First-principles data

aqueous-phase hydrolysis of the Si-C linkage by H3O⁺ in the Si(OSiH3)(OH)2-CH3 cluster representing a low-κ organosilicate dielectric, dissociative reaction path, 1 M etchant, 3 added explicit waters by DLPNO-CCSD(T)/CBS//B3LYP-D4 plus ωB97M-V/SMD solvation (remark: this method missed its lab check; probably too high, as the hydronium must stay beside the bond) => maximum Gibbs energy rise from the reactants or any minimum to a later transition state at 25 °C 185.1 kJ mol⁻¹, common logarithm of the transition-state theory (TST) rate per bond per second in 1 molar etchant at 25 °C -19.6
Si–Si oxidation by HO2⁻(aq) in silicon modeled as the SiHF2-SiH3 cluster, 3 further explicit waters, etchant at 1 mol/L, a second alternative to the lowest path found, multistep oxidation by DLPNO-CCSD(T)/CBS//B3LYP-D4 plus ωB97M-V/SMD solvation (remark: this method missed its lab check; rough, as a constrained structure stands in for a saddle) => maximum Gibbs energy rise from the reactants or any minimum to a later transition state at 25 °C 83.8 kJ mol⁻¹
breaking of the Si-O bond in a cluster model of SiO2, Si(OH)F2-OSiH3, on reaction with F⁻ in the aqueous phase, 1 further explicit water, etchant at 1 mol/L, associative path by ωB97M-V/C-PCM//B3LYP-D4 (remark: this method missed its lab check; with so few waters the separated reactants lie too high, so the etchant seems too reactive) => maximum Gibbs energy rise from the reactants or any minimum to a later transition state at 25 °C 79.4 kJ mol⁻¹, common logarithm of the transition-state theory (TST) rate per bond per second in 1 molar etchant at 25 °C -1.1
Si–O scission (cluster: Si(CH3)2(OH)-OSiH3, model for: low-k OSG, etchant: H3PO4, solvent: water), direct reaction in 1 M etchant without forming an adduct, 3 extra explicit solvent waters by ωB97M-V/SMD//B3LYP-D4 (remark: this method missed its lab check) => maximum Gibbs energy rise from the reactants or any minimum to a later transition state at 25 °C 97.7 kJ mol⁻¹, common logarithm of the transition-state theory (TST) rate per bond per second in 1 molar etchant at 25 °C -4.3, log10 of the bimolecular Eyring rate constant per bond (L mol⁻¹ s⁻¹, 25 °C, dilute limit) -4.3
Si-Si bond cleavage by aqueous HF2⁻ in the Si(OSiH3)2(SiH3)-SiH3 cluster model of silicon beneath its native oxide, 3 extra explicit H2O, [etchant] = 1 M, associative pathway by r2SCAN-D4/SMD//B3LYP-D4 (remark: this method missed its lab check; B3LYP-D4 and ωB97M-V disagree, so the saddle may be misplaced) => maximum Gibbs energy rise from the reactants or any minimum to a later transition state at 25 °C 58.8 kJ mol⁻¹, common logarithm of the transition-state theory (TST) rate per bond per second in 1 molar etchant at 25 °C 2.5
Ge–H cleavage of GeF3-H by F⁻ (in water), 3 extra explicit H2O, [etchant] = 1 M, associative pathway by DLPNO-CCSD(T)/CBS//B3LYP-D4 plus ωB97M-V/SMD solvation (remark: this method missed its lab check; ωB97M-V's barriers for Ge and SiGe are far above those from measured etch rates) => effective activation Gibbs energy at 25 °C (maximum rise above the lowest preceding minimum, reactants and off-path minima included) 104.2 kJ mol⁻¹, common logarithm of the transition-state theory (TST) rate per bond per second in 1 molar etchant at 25 °C -5.5
cleavage of the Si-O bond in the hydrogen silsesquioxane model cluster SiH3-OSiH3 by aqueous HF2⁻, 3 extra explicit H2O, [etchant] = 1 M, associative pathway by ωB97M-V/SMD//B3LYP-D4 (remark: this method missed its lab check) => maximum Gibbs energy rise from the reactants or any minimum to a later transition state at 25 °C 60.6 kJ mol⁻¹, common logarithm of the transition-state theory (TST) rate per bond per second in 1 molar etchant at 25 °C 2.2, log10 of the bimolecular Eyring rate constant per bond (L mol⁻¹ s⁻¹, 25 °C, dilute limit) 2.2
OH⁻-mediated cleavage of the Si–O bond of Si(OH)2-O in cyclic Si(OH)2O(SiH2O)2, a molecular model of strained SiO2, in water, 3 additional explicit H₂O, etchant at 1 mol L⁻¹, alternative pathway (associative) rather than the lowest found by LC-ωPBE-D3(BJ)/SMD//B3LYP-D4 (remark: this method missed its lab check) => maximum Gibbs energy rise from the reactants or any minimum to a later transition state at 25 °C 68.5 kJ mol⁻¹
rupture of the silicon–carbon bond of the low-k organosilicate model compound SiF3-CH3 by the F⁻ anion in an aqueous medium, no further explicit waters, etchant at 1 mol/L, associative path by LC-ωPBE-D3(BJ)/SMD//B3LYP-D4 (remark: this method missed its lab check; rough, as its top isn't a saddle; B3LYP-D4 and ωB97M-V disagree, so the saddle may be misplaced; with so few waters the separated reactants lie too high, so the etchant seems too reactive) => maximum Gibbs energy rise from the reactants or any minimum to a later transition state at 25 °C 264.7 kJ mol⁻¹, common logarithm of the transition-state theory (TST) rate per bond per second in 1 molar etchant at 25 °C -33.6
OH⁻-induced Si–Si cleavage of SiH2(OH)-SiH2F in water (cluster model for Si), 3 extra explicit H2O, [etchant] = 1 M, associative pathway by ωB97M-V/SMD//B3LYP-D4 (remark: this method missed its lab check) => maximum Gibbs energy rise from the reactants or any minimum to a later transition state at 25 °C 43.6 kJ mol⁻¹, common logarithm of the transition-state theory (TST) rate per bond per second in 1 molar etchant at 25 °C 5.2, log10 of the bimolecular Eyring rate constant per bond (L mol⁻¹ s⁻¹, 25 °C, dilute limit) 7.4
H2PO4⁻-assisted hydrolysis of the Si–N bond in Si(NH2)2F-NHSiH3 (a silicon nitride cluster model) in aqueous solution, 3 additional explicit H₂O, etchant at 1 mol L⁻¹, alternative pathway (associative) rather than the lowest found by ωB97M-V/C-PCM//B3LYP-D4 (remark: this method missed its lab check; ωB97M-V's Si-N barriers are far below those from measured etch rates) => maximum Gibbs energy rise from the reactants or any minimum to a later transition state at 25 °C 61.3 kJ mol⁻¹
wet-etch step in which aqueous F⁻ breaks the Ge-H bond of the germanium model cluster Ge(GeH3)F2-H, 3 extra explicit H2O, [etchant] = 1 M, associative pathway by ωB97M-V/SMD//B3LYP-D4 (remark: this method missed its lab check; ωB97M-V's barriers for Ge and SiGe are far above those from measured etch rates) => maximum Gibbs energy rise from the reactants or any minimum to a later transition state at 25 °C 142.5 kJ mol⁻¹, common logarithm of the transition-state theory (TST) rate per bond per second in 1 molar etchant at 25 °C -12.2, log10 of the bimolecular Eyring rate constant per bond (L mol⁻¹ s⁻¹, 25 °C, dilute limit) -12.2
combined attack by HF(aq) and H3O⁺(aq) on the SiON model cluster Si(OSiH3)2(NH2)-NHSiH3 with rupture of the Si–N bond, 3 additional explicit water molecules, 1 M preassociated etchant, associative pathway by PBE0-D3(BJ)/SMD//B3LYP-D4 (remark: this method missed its lab check; probably overstates the barrier, as another protonated group would leave first; another path, with a much lower barrier, may be taken instead; ωB97M-V's Si-N barriers are far below those from measured etch rates) => maximum Gibbs energy rise from the reactants or any minimum to a later transition state at 25 °C 31.6 kJ mol⁻¹, log10 of the Eyring rate constant per bond (s⁻¹) at 25 °C and 1 M preassociated etchant 7.3
the aqueous oxidation of the Si-Si bond of Si(GeH3)2(OH)-SiH3 (a cluster model of SiGe) by H2O2, 3 further explicit waters, etchant at 1 mol/L, multistep oxidation by LC-ωPBE-D3(BJ)/SMD//B3LYP-D4 (remark: this method missed its lab check) => maximum Gibbs energy rise from the reactants or any minimum to a later transition state at 25 °C 135.0 kJ mol⁻¹, common logarithm of the transition-state theory (TST) rate per bond per second in 1 molar etchant at 25 °C -10.9
Ge-H cleavage reaction between the OH⁻ anion and SiGe in aqueous media (cluster model: Ge(SiH3)(OH)2-H), 3 additional explicit H₂O, etchant at 1 mol L⁻¹, alternative pathway (associative) rather than the lowest found by DLPNO-CCSD(T)/CBS//B3LYP-D4 plus ωB97M-V/SMD solvation (remark: this method missed its lab check; ωB97M-V's barriers for Ge and SiGe are far above those from measured etch rates) => maximum Gibbs energy rise from the reactants or any minimum to a later transition state at 25 °C 108.8 kJ mol⁻¹
the aqueous cleavage of the Si-Sn bond of SiF3-SnH3 (a cluster model of SiGeSn) by water, 3 further explicit waters, in pure water, associative path by ωB97M-V/SMD//B3LYP-D4 (remark: this method missed its lab check) => maximum Gibbs energy rise from the reactants or any minimum to a later transition state at 25 °C 55.2 kJ mol⁻¹, common logarithm of the transition-state theory (TST) rate per bond per second in pure water at 25 °C 3.1